formula; system; functional; remark; result
the second transition state in the aqueous cleavage of the P-O bond of PH(O)(OCH2CH3)-OCH2CH3 by OH⁻; "3 further explicit waters, etchant at 1 mol/L, associative path; at this point: P-O breaks and 2 H transfers"; ωB97M-V/SMD//B3LYP-D4; -; "Wiberg bond index of the P–O bond to the leaving group 0.27; intrinsic atomic orbital (IAO) charge on the P center 1.92 e; IAO charge q(O) of the leaving atom -0.72 e"
amorphous 1:4:1 indium-gallium-zinc oxide; "O atom (bonded to 1 In and 2 Ga; 3.40 Å from the defect) at interstitial H (charge -1; as a hydroxyl; nearest metals Ga at 2.4 Å, Ga at 2.5 Å, In at 2.6 Å, Ga at 2.7 Å and In at 2.9 Å)"; LAK on r2SCAN geometries; "such values missed their lab check; a learned potential made the glass; metals trap two of the electrons, and in HSE06 such forms are almost never as stable as charge +1; includes a lasting rearrangement of the glass"; ¹⁷O C_Q 3.51 MHz